First-principles data

Within DFT (r2SCAN), ordered SnCd₂Se₀.₅Te₂.₅ (P3m1, No. 156) is found to have a Voigt–Reuss–Hill shear modulus of 23.31 GPa, an E_Hill of 60.83 GPa, a C11 of 82.03 GPa, a C12 of 37.09 GPa, a C13 of 37.52 GPa and a C33 of 79.46 GPa.